{"formula": "cesium manganese fluoride (Cs3MnF7)", "sg": "P4/mbm, #127", "case": "(100) face, terminated by Cs over F, from the bulk band edges", "xc": "r²SCAN+U", "conduction band minimum below the vacuum level [eV]": 3.5}
{"formula": "magnesium boronitride (Mg3BN3)", "sg": "P4/mmm, #123", "case": "(110) face, terminated by Mg3BN3 over Mg3BN3, from the bulk band edges", "xc": "hybrid DFT (HSE06)", "conduction band minimum below the vacuum level [eV]": 2.6}
{"formula": "In2GaAs3", "sg": "I-4m2", "case": "(001) surface, ending in half a plane of Ga over As, from the bulk band edges", "xc": "r²SCAN+rVV10", "conduction band minimum below the vacuum level [eV]": 4.7}
{"formula": "calcium iron oxide (Ca2Fe7O11)", "sg": "C2/m, #12", "case": "(001) face, terminated by half a plane of O over Fe and O, from the bulk band edges", "xc": "DFT (r2SCAN)", "conduction band minimum below the vacuum level [eV]": 4.2}
{"formula": "Y2Mo4O15", "sg": "P21/c", "case": "(011) surface, ending in O over 2 O, from the bulk band edges", "xc": "DFT (r2SCAN)", "conduction band minimum below the vacuum level [eV]": 4.4}
{"formula": "(100)-oriented tetragonal yttrium oxide fluoride surface", "sg": "P4/nmm, #129", "case": "terminated by YOF over YOF, from the bulk band edges", "xc": "DFT (r2SCAN)", "conduction band minimum below the vacuum level [eV]": 0.1}
{"formula": "Sr2InNbO6", "sg": "P21/c", "case": "(001) surface, ending in O over 2 Sr, from the bulk band edges", "xc": "DFT (r2SCAN)", "conduction band minimum below the vacuum level [eV]": 0.3}
{"formula": "(010)-oriented LiSrP3O9 surface", "sg": "P-1, #2", "case": "terminated by O over O, O and P, from the bulk band edges", "xc": "hybrid DFT (HSE06)", "conduction band minimum below the vacuum level [eV]": 1.9}
{"formula": "(100)-oriented cubic zinc thioindate surface", "sg": "Fd-3m, #227", "case": "terminated by half a plane of Zn over In2S4, from the bulk band edges", "xc": "DFT (r2SCAN)", "conduction band minimum below the vacuum level [eV]": 4.5}
{"formula": "(101)-oriented Y2Se2S surface", "sg": "Immm, #71", "case": "terminated by YSe over S, from the bulk band edges", "xc": "hybrid DFT (HSE06)", "conduction band minimum below the vacuum level [eV]": 3.0}
{"formula": "(100)-oriented NaLaNiWO6 surface", "sg": "P2_1/m, #11", "case": "terminated by 2 O over O and LaNiW, from the bulk band edges", "xc": "hybrid DFT (HSE06)", "conduction band minimum below the vacuum level [eV]": 2.8}
{"formula": "yttrium selenide fluoride (YSeF)", "sg": "P2_1/m, #11", "case": "(10-1) face, terminated by Se (out of YSe) over F, from the bulk band edges", "xc": "DFT (r2SCAN)", "conduction band minimum below the vacuum level [eV]": 3.4}
{"formula": "silver aluminum ditelluride (AgAlTe2)", "sg": "I-42d, #122", "case": "(101) face, terminated by Ag over Te, from the bulk band edges", "xc": "hybrid DFT (HSE06)", "conduction band minimum below the vacuum level [eV]": 3.4}
{"formula": "(001)-oriented Ba2ZnB6O12 surface", "sg": "P-1, #2", "case": "terminated by Zn over O, from the bulk band edges", "xc": "DFT (r2SCAN)", "conduction band minimum below the vacuum level [eV]": 1.2}
{"formula": "(110)-oriented Mg(BF4)F surface", "sg": "C2/c, #15", "case": "terminated by half a plane of F over B, half a plane of F and 2 F, from the bulk band edges", "xc": "DFT (r2SCAN)", "conduction band minimum below the vacuum level [eV]": 2.5}
{"formula": "indium aluminum antimonide (In3AlSb4)", "sg": "P-43m, #215", "case": "(210) face, terminated by half a plane of In over Sb, from the bulk band edges", "xc": "r²SCAN+rVV10", "conduction band minimum below the vacuum level [eV]": 4.1}
{"formula": "(001)-oriented Zr3GeO8 surface", "sg": "I-42m, #121", "case": "terminated by 2 O over 2 Zr, from the bulk band edges", "xc": "hybrid DFT (HSE06)", "conduction band minimum below the vacuum level [eV]": 3.0}
{"formula": "barium indium gallium fluoride (BaInGaF6)", "sg": "P3m1, #156", "case": "(11-22) face, terminated by F over half a plane of F and GaF, from the bulk band edges", "xc": "hybrid DFT (HSE06)", "conduction band minimum below the vacuum level [eV]": 1.0}
{"formula": "yttrium iridium oxide (Y3IrO6)", "sg": "R-3, #148", "case": "(21-34) face, terminated by YO2 over YIrO2, from the bulk band edges", "xc": "DFT (r2SCAN)", "conduction band minimum below the vacuum level [eV]": 1.1}
{"formula": "(110)-oriented intermetallic LaNiBi surface", "sg": "F-43m, #216", "case": "terminated by LaNiBi over LaNiBi, from the bulk band edges", "xc": "hybrid DFT (HSE06)", "conduction band minimum below the vacuum level [eV]": 3.0}
{"formula": "LaCoSeO6", "sg": "P312", "case": "(11-20) surface, ending in O over O and O, from the bulk band edges", "xc": "hybrid DFT (HSE06)", "conduction band minimum below the vacuum level [eV]": 3.2}
{"formula": "scandium molybdenum oxide (Sc6MoO12)", "sg": "R-3, #148", "case": "(11-20) face, terminated by Sc over O, O, Sc and O, from the bulk band edges", "xc": "hybrid DFT (HSE06)", "conduction band minimum below the vacuum level [eV]": 2.1}
{"formula": "(001)-oriented SrTi(PO4)2 surface", "sg": "C2/m, #12", "case": "terminated by half a plane of Sr over O, from the bulk band edges", "xc": "hybrid DFT (HSE06)", "conduction band minimum below the vacuum level [eV]": 1.2}
{"formula": "gallium aluminum nitride (GaAl2N3)", "sg": "Cm, #8", "case": "(101) face, terminated by Ga2AlN3 over Al3N3, from the bulk band edges", "xc": "DFT (r2SCAN)", "conduction band minimum below the vacuum level [eV]": 2.3}
{"formula": "CaMg2Sb2", "sg": "P-3m1", "case": "(10-12) surface, ending in half a plane of Ca over Mg, from the bulk band edges", "xc": "r²SCAN+rVV10", "conduction band minimum below the vacuum level [eV]": 2.5}
{"formula": "MnGa2S4", "sg": "I-4", "case": "(102) surface, ending in S over MnGa2S3, from the bulk band edges", "xc": "hybrid DFT (HSE06)", "conduction band minimum below the vacuum level [eV]": 3.5}
{"formula": "thorium(IV) selenide (ThSe2)", "sg": "Pnma, #62", "case": "(001) face, terminated by Se over Th, from the bulk band edges", "xc": "hybrid DFT (HSE06)", "conduction band minimum below the vacuum level [eV]": 3.8}
{"formula": "(101)-oriented MgB12C2 surface", "sg": "Imma, #74", "case": "terminated by MgC2 over 4 B, from the bulk band edges", "xc": "hybrid DFT (HSE06)", "conduction band minimum below the vacuum level [eV]": 1.4}
{"formula": "Ba2P7Cl", "sg": "P21/m", "case": "(001) surface, ending in P over P and Ba, from the bulk band edges", "xc": "hybrid DFT (HSE06)", "conduction band minimum below the vacuum level [eV]": 2.8}
{"formula": "thorium ruthenium phosphide (ThRu4P12)", "sg": "Im-3, #204", "case": "(110) face, terminated by half a plane of P over Ru2P2, from the bulk band edges", "xc": "DFT (r2SCAN)", "conduction band minimum below the vacuum level [eV]": 4.2}
{"formula": "titanium tin oxide (TiSn7O16)", "sg": "Immm, #71", "case": "(100) face, terminated by 4 O over TiSn7O8, from the bulk band edges", "xc": "hybrid DFT (HSE06)", "conduction band minimum below the vacuum level [eV]": 5.7}
{"formula": "(311)-oriented lacunar spinel GaMo4Se8 surface", "case": "terminated by Se over Se, Ga (out of GaMo) and 2 Mo, from the bulk band edges", "xc": "DFT (r2SCAN)", "conduction band minimum below the vacuum level [eV]": 5.0}